DFT results

cubic Y₂O₃ (space group Ia3̄, no. 206), V_{O}–V_{Y} center, charge -2, spin 1/2, on the Y site with 6 O at a mean 2.28 Å, about C1 symmetry, nucleus: Y with 5 O at 2.22 to 2.30 Å, 4.2 Å from the atom with the most spin; HSE06 (remark: hardly checked against measurements for such a metal; the orbital term is left out, and may be large; the isotropic part lacks core polarization); A_iso(⁸⁹Y) -85.6 MHz; A_dip(⁸⁹Y) (A∥ = A_iso + 2A_dip) -6.89 MHz